First-principles data

When gaseous CoCl (name: cobalt monochloride) is calculated with binary-encounter-Bethe (BEB) theory on Hartree-Fock orbitals with an ωB97M-V threshold (remark: not checked against measurements; its ionization threshold is unsure; Hartree-Fock's electronic state may differ from DFT's), the electron-impact ionization rate coefficient (Maxwellian electrons, kT = 2 eV) is 3e-16 m³/s, the electron-impact ionization rate coefficient (Maxwellian electrons, kT = 3 eV) is 2.1e-15 m³/s, the electron-impact ionization rate coefficient (Maxwellian electrons, kT = 5 eV) is 1.2e-14 m³/s and the electron-impact ionization rate coefficient (Maxwellian electrons, kT = 10 eV) is 5.3e-14 m³/s. When gaseous ZrF4(OH2) (name: aquatetrafluorozirconium) is calculated with binary-encounter-Bethe (BEB) theory on Hartree-Fock orbitals with an ωB97M-V threshold (remark: not checked against measurements; its ionization threshold is unsure; Hartree-Fock's electronic state may differ from DFT's), the peak total electron-impact ionization cross section is 9.05 Å² and the electron energy at the peak of the ionization cross section is 118 eV. When a rutile cell of 12 TiO2 formula units with 2 Ti replaced with In and 1 O atom removed (lowest arrangement found, stress-free, space group Pm, the ideal rutile cell's axes a ≤ b, single domain at 0 K and fixed strain) is calculated with DFT (PBEsol) (remark: the same calculation in r2SCAN+rVV10 missed its lab check; the rutile cell can't hold a distortion that may lower it; the cell is polar, so this may be a frozen ferroelectric's response; undoped rutile TiO2 comes out much too soft), the mean static permittivity is 57.5, the static permittivity along a is 49.6, the static permittivity along b is 49.6 and the static permittivity along c is 73.4. When wurtzite Al0.67Sc0.33N with 2.08% Ti on the cation sublattice and 2.08% C on the anion sublattice (zero external stress, random alloy modelled by one Al31Sc16TiCN47 SQS) is calculated with DFT-LDA, the static permittivity perpendicular to c (at fixed strain) is 10.06 and the static permittivity along c (at fixed strain) is 14.41. We ran CCSD(T)//ωB97X-D3(BJ) on the GeBr3 + Cl⁻ channel of DEA to gaseous GeClBr3 (remark: not checked against measurements) and found that its thermochemical threshold energy at 0 K is 0.17 eV. We ran ωB97M-V//r2SCAN+rVV10 on adsorbed CHF3 on a fluorinated monoclinic ZrO2 (-111) surface carrying 18.0 F atoms per nm² (non-dissociative adsorption, θ = 0.75 nm⁻²) (remark: not checked against measurements; the surface is metastable, as it has a lower form) and found that its adsorption energy (negative if bound) is -0.43 eV. We ran harmonic transition-state theory on RPBE//rev-vdW-DF2 on the reaction RhCp(CO)2* → RhCp(CO)* + CO* on Al/Rh-terminated RhAl(110) and found that its log10 of the forward rate constant in s⁻¹ (200 °C) is 11.1, its log10 of the forward rate constant in s⁻¹ (300 °C) is 11.4, its log10 of the forward rate constant in s⁻¹ (400 °C) is 11.7, its log10 of the backward rate constant in s⁻¹ (300 °C, per site at unit coverages) is 3.5 and its log10 of the reaction probability per collision from the gas (300 °C) is 0.0. We ran harmonic transition-state theory on rev-vdW-DF2 on the dissociation of adsorbed O3 into adsorbed O2 and O on Cl-precovered Rh(111) (4.0 Cl atoms per nm²) (supercell area of 1.01 nm²) (remark: this method missed its lab check on clean surfaces' barriers; a stray imaginary mode, so a lower structure may lie near; no saddle was found on the path) and found that its log10 of the backward rate constant in s⁻¹ (300 °C, per site at unit coverages) is -6.5 and its log10 of the reaction probability per collision from the gas (300 °C, if the layer doesn't block it) is 0.0. We ran PBEsol ΔSCF on r2SCAN+rVV10 geometries on a C atom (in C2H3O2; bonded to 2 O and C) of reacted acetic acid (split into C2H3O2 (on Zn) and H (on O)) on hydroxylated w-ZnO(0001) with a bridging OH coverage of 5.6 nm⁻² (coverage = 0.92/nm2) (remark: the slab has an unscreened polarization field; the slab's own field lowers the top's lines by roughly 0.2 eV against the substrate's; other products may be lower; less sure, as electrons probably drifted into a level that the hole pulls down) and found that its core-level C 1s binding energy (from the vacuum level of the adsorbate-free surface, calibrated to one measured line) is 291.76 eV. We ran r2SCAN meta-GGA on the (F_O + C_Si) complex in alpha-quartz SiO2 (net charge -1 e) (remark: such values missed their lab check) and found that its initial-state O 1s binding-energy shift from the perfect crystal (one atom 3.1 Å from the defect's centre) is -0.89 eV, its initial-state O 1s binding-energy shift from the perfect crystal (one atom 3.4 Å from the defect's centre) is -0.66 eV, its initial-state O 1s binding-energy shift from the perfect crystal (one atom 3.5 Å from the defect's centre) is -0.88 eV, its initial-state O 1s binding-energy shift from the perfect crystal (one atom 3.7 Å from the defect's centre) is -0.74 eV and its initial-state O 1s binding-energy shift from the perfect crystal (one atom 3.8 Å from the defect's centre) is -0.93 eV. We ran PBE0-D3(BJ)//ωB97X-D3(BJ) on the product complex of the gas-phase reaction Ru(C6H6)(chd) + Si(O)(OSiH3)3 → Ru(cyclo[CH2CHCHCHCHCH])(C6H6) + Si(OH)(OSiH3)3 (doublet; second reactant: a molecular model of a non-bridging oxygen, which is an Si-O radical; surface modeled: silica; chd: 1,3-cyclohexadiene) (remark: not checked against measurements) and found that its enthalpy at 298 K relative to the separated reactants is -193.0 kJ/mol. We ran r2SCAN meta-GGA on an In atom (bonded to 5 O; 2.65 Å from the defect) at an O vacancy holding two H (charge +2; as one H on metal and a hydroxyl; the missing O was bonded to 3 In and 1 Ga; nearest metals Ga at 1.8 Å, In at 2.3 Å, In at 2.5 Å, In at 2.5 Å and Ga at 3.6 Å) in amorphous In-Ga-Zn oxide (In:Ga:Zn = 2:1:2) (remark: not checked against measurements; a learned potential made the glass; without the cell's charged background, about 0.2 eV higher per unit of positive charge; with the core hole its sign may differ) and found that its initial-state In 1s binding-energy shift (relative to its element's mean in the defect-free film) is 0.55 eV and its initial-state In 1s binding-energy shift (relative to the same atom without the defect) is 0.27 eV. We ran RPBE//rev-vdW-DF2 on the reaction Mo(NH2)(OH)* + H* → Mo(NH2)* + H2O* on Mo/N-terminated β-Mo2N(001) (remark: this method puts whole depositions too far uphill; the program warned about an electronic state) and found that its reaction energy (each species adsorbed separately) is 1.68 eV. We ran ωB97M-V/C-PCM//B3LYP-D4 on the aqueous cleavage of the In-O bond of InF2(H2O)-OIn(OH)2(H2O) (a cluster model of In2O3) by HF (3 further explicit waters, etchant at 1 mol/L, a path on which the metal first binds the new group) (remark: this method missed its lab check; includes the metal's uptake of water; the metal may hold too few waters; forms with a further bridge, which can be much lower, were left out) and found that its Gibbs energy of the reactant complex relative to the separated reactants (25 °C) is -69.1 kJ/mol, its Gibbs energy of the first transition state relative to the separated reactants (In-F forms, 25 °C) is -63.7 kJ/mol, its Gibbs energy of the intermediate relative to the separated reactants (with the bond whole and a new group other than water on the metal, 25 °C) is -126.7 kJ/mol, its Gibbs energy of the second transition state relative to the separated reactants (In-O breaks and H transfer, 25 °C) is -69.7 kJ/mol and its Gibbs energy of the product complex relative to the separated reactants (25 °C) is -66.4 kJ/mol. We ran r2SCAN meta-GGA on a Zn atom (neighbours O at 1.95, 2.03 and 2.04 Å; H at 1.73 Å; nearest metal Zn at 2.81 Å; 1.73 Å from the defect) at an O vacancy holding one H (charge 0; as H on metal; the missing O was bonded to 1 In and 2 Zn; nearest metals Zn at 1.8 Å, Zn at 1.8 Å, In at 2.6 Å, Ga at 3.3 Å and Ga at 3.7 Å) in amorphous In-Ga-Zn-O (In:Ga:Zn = 1:2:1) (remark: a learned potential made the glass; this form is never the stable one in HSE06) and found that its net s spin on the atom (in its PAW sphere) is -0.002 electrons, its net p spin on the atom (in its PAW sphere) is 0.001 electrons and its net d spin on the atom (in its PAW sphere) is 0.006 electrons. When AlMe2Cl adsorbed on bare rutile GeO2(110) (non-dissociative adsorption, θ = 0.93 nm⁻²) is calculated with rev-vdW-DF2//r2SCAN+rVV10 (remark: not checked against measurements; depends on the slab's thickness; counts from the monomer, though the vapour can be largely dimers; at best metastable, as a reacted form is lower in r2SCAN+rVV10), the adsorption energy (negative if bound) is -2.07 eV. We ran rev-vdW-DF2 on an antiparallel PtSe2 homobilayer with an interlayer registry midway between AbC AcB and AbC BaC (at 1 GPa vertical pressure, sites listed from the bottom up, capitals for anions) (remark: not checked against measurements; sensitive to the choice of valence shells) and found that its energy (enthalpy) relative to AbC AcB stacking is 41.06 meV per unit cell and its interlayer spacing between the facing atomic planes is 2.819 Å. When the Rh-O pair (Rh on Cu's site and interstitial O) in Cu (space group Fm-3m) (108-site supercell, 2.06 Å apart, sharing 4 host neighbours, O beside 5 Cu) is calculated with r2SCAN meta-GGA, the change in the relaxation volume on pairing is 0.1 Å³, the largest displacement of a host atom is 0.28 Å, the Bader charge of Rh is -0.20 e, the shortest Rh-Cu distance is 2.51 Å, the displacement of Rh off the lattice site is 0.13 Å and the Bader charge of O is -1.10 e. When the aqueous cleavage of the Sc-O bond of ScF2(H2O)-OSc(OH)2(H2O) (a cluster model of Sc2O3) by F⁻ (3 further explicit waters, etchant at 1 mol/L, an alternative to the lowest path found, a path on which the metal first binds the new group) is calculated with LC-ωPBE-D3(BJ)/SMD//B3LYP-D4 (remark: this method missed its lab check; the metal has fewer neighbors than in many solids, so may react far more easily than its film; the metal may hold too few waters; ωB97M-V's barriers on metals are below measured ones; forms with a further bridge, which can be much lower, were left out), the Gibbs energy barrier at 25 °C (largest rise from the reactants or any minimum reached first) is 52.9 kJ/mol. When NbIr (space group P4/mmm) is calculated with LAK (remark: not checked against measurements; the lattice has imaginary phonons at 295 K in one or more functionals), the ballistic conductance per area (across the (001) plane) is 1.09 ×10¹⁵ S/m², the ballistic conductance per area (across the (100) plane) is 1.17 ×10¹⁵ S/m², the ballistic conductance per area (across the (110) plane) is 1.31 ×10¹⁵ S/m², the ballistic conductance per area (across the (101) plane) is 1.26 ×10¹⁵ S/m², the ballistic conductance per area (across the (111) plane) is 1.31 ×10¹⁵ S/m² and the ballistic conductance per area (mean over all planes) is 1.26 ×10¹⁵ S/m². When OH on fluorinated α-Al2O3(0001) with 15.3 bridging F/nm² (non-dissociative adsorption, θ = 0.73 nm⁻²) is calculated with r2SCAN+rVV10, the shortest nonbonded distance from adsorbate H to surface F is 2.28 Å and the largest change in O-H bond length on adsorption is 0.000 Å. When the reactant complex of the gas-phase reaction HN(CH3)2 + Si(OH)3(Si(OH)3) → SiH(OH)3 + Si(OH)3(N(CH3)2) (singlet; second reactant: a molecular model of an oxygen vacancy, which is an Si-Si bond; surface modeled: silica) is calculated with ωB97X-D3(BJ), the Si-N distance (bond that the reaction forms) is 3.61 Å and the Si-N Mayer bond order (bond that the reaction forms) is 0.00. We ran binary-encounter-Bethe (BEB) theory on Hartree-Fock orbitals with an ωB97M-V threshold on gaseous IrOBr4 (name: tetrabromooxoiridium) (remark: not checked against measurements; its ionization threshold is unsure; Hartree-Fock's electronic state may differ from DFT's) and found that its total electron-impact ionization cross section at 10 eV is 0.0149 Å², its total electron-impact ionization cross section at 12 eV is 0.866 Å², its total electron-impact ionization cross section at 15 eV is 3.61 Å², its total electron-impact ionization cross section at 20 eV is 8.48 Å², its total electron-impact ionization cross section at 30 eV is 14.8 Å² and its total electron-impact ionization cross section at 50 eV is 19.7 Å². We ran HSE06 hybrid DFT on interstitial H in a-InGaZnO4 cooled at a rate of 3 K ps⁻¹ (mean for 4 sites with 2 indium and 1 zinc next to the hydroxyl oxygen) (remark: a learned potential made the glass; not checked against measurements) and found that its lowest single-hop barrier (charge +1, the proton moves to another O) is 0.58 eV.